Computed values

IrBa3KO6 in R-3c / DFT-r2SCAN / oxygen 2p occupation number per atom 5.1 / DOS-weighted average of E − E_VBM over occupied O 2p states -2.94 eV
Ga9Pd2La3 in Immm / DFT-r2SCAN / imaginary part of the interband dielectric function at 0.5 eV 63 / imaginary part of the interband dielectric function at 0.75 eV 50 / imaginary part of the interband dielectric function at 1 eV 35 / imaginary part of the interband dielectric function at 1.25 eV 37 / imaginary part of the interband dielectric function at 1.5 eV 35 / imaginary part of the interband dielectric function at 2 eV 31
PdCu4Zn15 in P4/mmm / DFT-r2SCAN / ε′(633 nm) -20 / Im(ε) at 633 nm 21
Sn2NaKF6 in R3 / DFT-HSE06 / theoretical direct gap Eg^dir 5.13 eV / theoretical band-gap energy (incl. SOC) 5.07 eV / theoretical smallest direct gap including spin–orbit coupling (SOC) 5.12 eV
AuPdHf in Cmmm / DFT-r2SCAN / reflectance (λ = 450 nm) 46 % / reflectance (λ = 550 nm) 41 % / reflectance (λ = 633 nm) 36 % / reflectance (λ = 650 nm) 35 %
BeY2O4 in Pnma / DFT-r2SCAN / B/G 1.84 / longitudinal elastic wave velocity (vl) 6.67 km/s / transverse wave speed cT 3.75 km/s / vm 4.17 km/s / ΘD 528 K / glass limit of κ_lat 1.4 W/mK
Pt2Mo-type Ni2V in Immm / DFT-r2SCAN / plasma energy 5.40 eV / rms electron group velocity at EF 3.88 ×10⁵ m/s / figure of merit ρ0λ 6.87 ×10⁻¹⁶ Ω m² / min. plasma freq. 3.20 eV / maximum Drude plasma frequency 6.98 eV / best-axis ρλ 4.23 ×10⁻¹⁶ Ω m²
MnMoF6 in R-3 / r2SCAN+U / atomic volume 14.1 Å3/atom
AgSnAsS4 in Imma / DFT-r2SCAN / a-axis hole effective mass 0.76 m₀ / hole eff. mass (b direction) 1.5 m₀ / hole mass parallel to the c-axis 4.6 m₀
CsReO2Cl4 in P21/c / DFT-r2SCAN / B/G 2.15 / longitudinal elastic wave velocity (vl) 1.92 km/s / transverse wave speed cT 1.03 km/s / vm 1.15 km/s / ΘD 115 K / glass limit of κ_lat 0.25 W/mK
Ga2ZnRh4Cr in P4/mmm / DFT-r2SCAN / heat of formation -0.59 eV atom⁻¹
Ta5Ge3 in I4/mcm / DFT-r2SCAN / density of states at the Fermi level 0.38 per eV per atom
HgAg4Cl7 in P-1 / r2SCAN+rVV10 (remark: metallic, and in good metals electrons carry most of the heat) / B/G 3.50 / longitudinal elastic wave velocity (vl) 2.90 km/s / transverse wave speed cT 1.32 km/s / vm 1.49 km/s / ΘD 156 K / glass limit of κ_lat 0.38 W/mK
Al4AuPd3Y2 in P-4m2 / DFT-r2SCAN / atomic volume 18.7 Å3/atom
Cu3CoS4 in I-42m / DFT-HSE06 / theoretical Eg 0.00 eV
Zr6As2S in C2/m / DFT-r2SCAN / average Bader volume per Zr atom 18.5 Å³ / average Bader volume per As atom 24.8 Å³ / average Bader volume per S atom 20.3 Å³